HgSiSe (P3m1, trigonal) by PBEsol -> N(E) within ~0.2 eV of E$_{F}$ 0.293 states/eV per atom, ⟨v$_{F}$⟩ 8.396 10⁵ m/s, polycrystalline shear modulus in the Voigt-Reuss-Hill approximation 13.97 GPa, aggregate Young's modulus Y (VRH) 38.10 GPa, single-crystal elastic constant C11 76.87 GPa, single-crystal elastic constant C12 25.17 GPa
Au$_{4}$Mg$_{3}$ (Immm, orthorhombic) by r2SCAN -> N(E) within ~0.2 eV of E$_{F}$ 0.264 states/eV per atom
PdAg2Se (Cmcm) by r2SCAN -> N(E) within ~0.2 eV of E$_{F}$ 0.123 states/eV per atom
Sc3Ni2Cd (P4/mmm) by r2SCAN -> N(E) within ~0.2 eV of E$_{F}$ 0.711 states/eV per atom, polycrystalline shear modulus in the Voigt-Reuss-Hill approximation 36.07 GPa, aggregate Young's modulus Y (VRH) 95.93 GPa, single-crystal elastic constant C13 78.56 GPa, single-crystal elastic constant C33 111.5 GPa, single-crystal elastic constant C44 53.97 GPa
FeAgO4 (I-4), +1.6% biaxial strain in the (100) plane, other dimensions held by r2SCAN+rVV10 -> N(E) within ~0.2 eV of E$_{F}$ 0.370 states/eV per atom, spin polarization near E$_{F}$ 64.82 %, maximum spin magnetic moment on a single atom 1.099 Bohr magnetons
Nb$_{3}$Pt$_{3}$Ge$_{2}$Si (P$\bar{6}$2m, hexagonal) by r2SCAN -> N(E) within ~0.2 eV of E$_{F}$ 0.726 states/eV per atom
CoAu$_{5}$Ga$_{2}$Bi$_{2}$ (P3m1, trigonal) by LDA -> N(E) within ~0.2 eV of E$_{F}$ 0.449 states/eV per atom
Pt$_{3}$Cu$_{3}$Al$_{2}$ (Pmmm, orthorhombic) by r2SCAN+rVV10 -> N(E) within ~0.2 eV of E$_{F}$ 0.228 states/eV per atom